Computed values

Mn2Hg2STe3 (R3m)
functional: SevenNet-l3i5 (machine-learned potential)
remark: not the ground state
incompressibility: 39 GPa

Mo4S5Se2Te (P3m1)
functional: rev-vdW-DF2
V/N: 19.3 Å3/atom

ScPd3B (Pm-3m)
functional: PBEsol+U
V/N: 14.5 Å3/atom

PbRuO3 (P21/m)
functional: HSE06
E_form: -0.91 eV per atom

SrTeWO6 (P3)
functional: mTASK
remark: doubtful
CBM effective mass: 2.76 m0

BaMgSeSO8 (R3), at 7.5 GPa
functional: HSE06
calculated energy gap: 6.72 eV

MnPt2Co3 (C2/m), +0.75% uniaxial strain along [010]
functional: PBEsol
maximum first-shell bond length around manganese: 2.625 Å
mean ε_trans: -0.273 %

Ir2RhCo4Ni (P4/mmm)
functional: vdW-DF-C09
remark: doubtful: it includes the strain energy of another functional's geometry
E_form: 0.05 eV per atom

PtNi8 (I4/mmm), spins ferromagnetic
functional: PBEsol
E_form: -0.02 eV per atom

HfAg3 (Pm-3m)
functional: r2SCAN
E_form: 0.25 eV per atom

Pb4SnS2Se3 (R3m)
functional: HSE06
calculated direct gap E_g,dir: 0.582 eV

Bi2GaSbTe6 (Pm), on the lattice of Bi2InSbTe6
functional: r²SCAN+rVV10
mean NN distance: 2.850 Å
⟨d_NN⟩ (Ga site, 6-fold coordination): 3.085 Å